Computed values

Calculations on a two-dimensional structure of Re3S4Se2 with PBEsol (remark: doubtful) yield a work function Φ of 4.07 eV.